First-principles data

Calculations on a Zn atom (with a share of the trapped electrons; neighbours O at 1.98, 2.06 and 2.09 Å; nearest metal Zn at 2.60 Å; 1.67 Å from the defect) at an O vacancy (charge 0; the missing O was bonded to 1 In and 3 Zn; nearest metals Zn at 1.7 Å, Zn at 1.7 Å, Zn at 1.7 Å, In at 2.5 Å and In at 3.4 Å) in amorphous InZnO_x (In/Zn = 1/5) with r2SCAN ΔSCF (remark: not checked against measurements; a learned potential made the glass) yield a Zn 2p BE shift vs. mean Zn BE of the defect-free film of 0.09 eV.